DFT results

r2SCAN predicts that Be6C4OSc2 in #166 has an atomic volume of 8.3 Å³/atom.

r²SCAN+U predicts that CrO6Ti2 in #136 has an atomic volume of 10.1 Å³/atom.

r2SCAN predicts that PdGa2O5 in R-3m has an atomic volume of 11.3 Å³/atom.

r²SCAN+U gives Fe2MoO6 in #14 an atomic volume of 12.6 Å³/atom.

HSE06 gives PdHf2O6 in Pnma an atomic volume of 11.1 Å³/atom.

r2SCAN gives KLaN2Ni in #10 an atomic volume of 19.8 Å³/atom.

r²SCAN+rVV10 gives Rb2CuPd2S4 in Pm an atomic volume of 23.8 Å³/atom.

r2SCAN gives PdRh2Si3 in #19 an atomic volume of 13.2 Å³/atom.

r2SCAN gives Co6La12Ti in #8 an atomic volume of 27.6 Å³/atom.

r²SCAN+rVV10 predicts that Ba2S5W in #62 has an atomic volume of 26.0 Å³/atom.

r2SCAN gives Al3NbO6 in #1 an atomic volume of 10.0 Å³/atom.

r²SCAN+rVV10 predicts that NbAsS5 in P-1 has an atomic volume of 23.5 Å³/atom.

r²SCAN+rVV10 predicts that H3KLi2O3 in #11 has an atomic volume of 9.2 Å³/atom.

HSE06+D3 gives BiCuNi2O6 in #65 an atomic volume of 10.6 Å³/atom.

SCAN predicts that AuTlZr in #216 has an atomic volume of 22.5 Å³/atom.

r²SCAN+rVV10 predicts that O7SbTa2 in #1 has an atomic volume of 12.2 Å³/atom.

r2SCAN predicts that CuRhS2 in #156 has an atomic volume of 16.2 Å³/atom.

r2SCAN predicts that SrLa2ZnO5 in Pnma has an atomic volume of 15.5 Å³/atom.

r²SCAN+rVV10 predicts that InAlSn3N4 in P3m1 has an atomic volume of 19.6 Å³/atom.

r²SCAN+rVV10 gives FeIMnSe2 in #11 an atomic volume of 24.9 Å³/atom.

r2SCAN predicts that Bi4Hf3Ni3 in #220 has an atomic volume of 19.9 Å³/atom.

r2SCAN predicts that WMo2N in C2/m has an atomic volume of 13.0 Å³/atom.

r²SCAN+U gives Cu2O4Si in #122 an atomic volume of 11.2 Å³/atom.

r²SCAN+rVV10 predicts that ZnGaPO in P63mc has an atomic volume of 16.1 Å³/atom.